DFT results

Crystal & Symmetry & Method & Second-order elastic constant C$_{44}$ [GPa] & Second-order elastic constant C$_{55}$ [GPa] & Second-order elastic constant C$_{66}$ [GPa] & Second-order elastic constant C$_{15}$ [GPa] & Second-order elastic constant C$_{25}$ [GPa] & Second-order elastic constant C$_{35}$ [GPa] \\
\hline
CrTa$_{2}$Se$_{4}$ (chromium tantalum selenide) & C2/m & r²SCAN & 59.3 & 43.3 & 29.7 & -12.5 & 12.1 & -2.9 \\